compound, symmetry, case, theory, result
Cu2ErGa2, I4/mmm, -, DFT-r2SCAN, energy of formation -0.46 eV/atom
SeTe3Zn4, P-43m, (331) slab, DFT-r2SCAN, surface energy 0.44 J/m2
FeO3Ti, Cc, -, "r2SCAN+U, with HSE06's ε∞", "highest vibration at Γ, with the longitudinal shift 803 cm⁻¹"
Cl2PtTe, P-1, -, r2SCAN+rVV10, bulk modulus 28 GPa